Computed values

## Hf₂Ti₆C₅ in R-3m
SevenNet-l3i5 (machine-learned potential) results
average volume per atom: 13.1 A^3/atom

## K₃BrI₂ in P-3m1
PET-OMat-S (machine-learned potential) results
average volume per atom: 43.4 A^3/atom